Calculated properties

Ir (iridium) (Fm-3m), cleavage along a (111) plane doped with Y at Ir sites, Y coverage 3.91 atoms nm⁻² or 1 per 4 primitive 1×1 cells, no net cell charge, cleavage through a 2.22 Å interlayer gap by RPBE on rescaled r²SCAN geometries (remark: not checked against measurements) => ideal work of separation to form two relaxed surfaces 3.16 J/m²